[DFT-r2SCAN] MnCoNi6 (R-3m), at 16 GPa: net magnetic moment = 1.13 μB/atom
[DFT-PBE] calcium manganese selenide CaMnSe3 (#87) (remark: not the ground state): volume = 22.4 Å³/atom
[DFT-PBE] indium aluminum phosphide InAl5P6 (#8), ε_[010] = -1%, uniaxial: volume = 21.6 Å³/atom
[rVV10] Ga2AlBAs4 (Pmm2): lowest optical phonon at the zone centre (negative if imaginary) = -164.3 cm⁻¹